Calculated properties

- tetragonal ThCo$_{2}$Ge$_{2}$ (space group P4/nmm), ferromagnetically ordered: DFT (LDA) heat of formation -0.69 eV per atom
- SiSn (space group R-3m), +1% biaxial strain in the (11-20) plane: HSE06@PBE (remark: doubtful: the step to a band edge, which was taken from another method's bands, may not hold here) calculated band gap 0.70 eV